Calculations on rhombohedral TaMoCSi in R3m, No. 160 with GGA-PBE yield a heat of formation of -0.24 eV per atom.

With GGA-PBE, we obtain for monoclinic Zr4As5P3 in Pm, No. 6 (remark: doubtful: it includes the strain energy of another functional's geometry) a heat of formation of -0.89 eV per atom.

Calculations on MgZnSe2 in P3m1 with SevenNet-l3i5+D3(BJ) (machine-learned potential) yield a heat of formation of -0.93 eV per atom.

Calculations on zinc-blende SiGe in F-43m, No. 216 with rVV10 (remark: doubtful: it includes the strain energy of another functional's geometry) yield a heat of formation of 0.04 eV per atom.

With PET-OMat-S (machine-learned potential), we obtain for orthorhombic Al8Co3Ru5 in Pmmm, No. 47 a heat of formation of -0.61 eV per atom.

Calculations on WMo2VO8 in Pmm2 with GGA-PBE (remark: doubtful: it includes the strain energy of another functional's geometry) yield a heat of formation of -1.95 eV per atom.

With GGA-PBEsol, we obtain for rhombohedral Al2PSb in R3m, No. 160 a heat of formation of -0.27 eV per atom.

With GGA-PBEsol, we obtain for trigonal ReWSSe3 in P3m1, No. 156 (remark: doubtful: it includes the strain energy of another functional's geometry) a heat of formation of -0.38 eV per atom.

With PET-OMat-S (machine-learned potential), we obtain for rhombohedral Ir4GeSi in R-3m, No. 166 a heat of formation of -0.23 eV per atom.

With LAK, we obtain for monoclinic PtCrS4 in P2/m, No. 10 (remark: doubtful: it includes the strain energy of another functional's geometry) a heat of formation of -0.54 eV per atom.

With GGA-PBE, we obtain for orthorhombic Cd7S2Se5 in Immm, No. 71 (ordered, space group Immm, 48% unlike pairs) a heat of formation of -0.48 eV per atom.

Calculations on Mo3ReS4Se4 in P3m1 with PBE+D3(BJ) yield a heat of formation of -0.70 eV per atom.